elementary step cyclo[CCCH2CH2CHCHCH2CH2]* + O* -> cyclo[CCCH2CH2CHCHCH2CH]* + OH* on the Ru(0001) surface by r2SCAN+rVV10//rev-vdW-DF2 (remark: not checked against measurements) -> reaction energy (each species adsorbed separately) 0.45 eV
acac-release step SiH3OC(CH3)(CHC(CH3)(O))* ⟶ acac* + SiH3* at the Mo(321) surface, acac: acetylacetonate by optB88-vdW//rev-vdW-DF2 (remark: not checked against measurements; a lower, chelated state may have been missed) -> reaction energy (each species adsorbed separately) -1.38 eV